Formula & Space group & Case & Theory & Remark & Result & experimental value \\
\hline
HfSn$_{3}$Te$_{8}$ & R$\bar{3}$m & - & MACE-MPA-0 (machine-learned potential) & - & lowest optical-branch frequency at the BZ center (negative for an imaginary mode) 25.36 1/cm & - \\
InAlSb$_{2}$ & P$\bar{4}$m2 & uniaxially strained by -0.5% along [100] & DFT (PBEsol) & - & lowest optical-branch frequency at the BZ center (negative for an imaginary mode) 46.45 1/cm & - \\
Sr$_{2}$ZrTiO$_{6}$ & P4/mmm & P = 15 GPa & DFT (PBE) & - & lowest optical-branch frequency at the BZ center (negative for an imaginary mode) -200.9 1/cm & - \\
Mg2Zn3Se2Te3 & R3m & - & DFT (PBE) & - & lowest optical-branch frequency at the BZ center (negative for an imaginary mode) 30.30 1/cm & - \\
BaTiO3 & Amm2 & - & rigid-ion Morse (force field) & doubtful & lowest optical-branch frequency at the BZ center (negative for an imaginary mode) 191.8 1/cm & - \\
Ba$_{2}$ZrTiO$_{6}$ & Fm$\bar{3}$m & uniaxial ε_[110] = +1.5%, ε$_{⊥}$ = 0 & rigid-ion Morse (force field) & - & lowest optical-branch frequency at the BZ center (negative for an imaginary mode) 115.5 1/cm & - \\
NbP & P-6m2 & +1.5% biaxial strain in the (0001) plane & PET-OMAD-S (machine-learned potential) & - & lowest optical-branch frequency at the BZ center (negative for an imaginary mode) 351.7 1/cm & - \\
LaRu$_{2}$As$_{2}$ & I4/mmm & - & DFT (r2SCAN) & - & lowest optical-branch frequency at the BZ center (negative for an imaginary mode) 89.07 1/cm & - \\
InAl$_{7}$ & P4/mmm & - & PET-OMat-S (machine-learned potential) & - & lowest optical-branch frequency at the BZ center (negative for an imaginary mode) 78.04 1/cm & - \\
B1 rubidium bromide & - & (110) in-plane biaxial strain of -1.5% & DFT (PBEsol) & - & lowest optical-branch frequency at the BZ center (negative for an imaginary mode) 86.90 1/cm; relative permittivity ε$_{r}$ (electronic contribution, averaged over directions) 2.630; direction-averaged n(0) 1.622 & unstrained RbBr (Fm-3m): refractive index 1.53 (wavelength region 1-8 um, derived from dielectric constant); unstrained RbBr (NaCl structure, Fm-3m): electronic permittivity 2.33 (square of refractive index) \\
CdSnNSb & P3m1 & - & PET-OMat-S (machine-learned potential) & - & lowest optical-branch frequency at the BZ center (negative for an imaginary mode) 48.43 1/cm & - \\
CuPbO$_{2}$ & - & sheet & MACE-MPA-0 (machine-learned potential) & - & lowest optical-branch frequency at the BZ center (negative for an imaginary mode) 134.3 1/cm & - \\